## BH2F(ads) on W(110)
rev-vdW-DF2 results
remark: this method missed its lab check
adsorption energy (negative if bound): -2.20 eV
formation energy (against BH3(g), HF(g) and H2(g)): -3.63 eV